Simulation summary

DFT-r2SCAN gives HfPdNiGa [F-43m] a V/N of 15.0 A^3/atom.